First-principles data

cubic K2NbSnO6 (Fm-3m), neutral vacancy on the Nb sublattice, 40-atom cell | r2SCAN+rVV10 | density of states within about 0.4 eV of the Fermi level: 0.818 states/eV per atom
LaIrAl6 (P4/mmm), Ge substituting for Al (9-fold site), 1 in 24 | AM05 | density of states within about 0.4 eV of the Fermi level: 0.330 states/eV per atom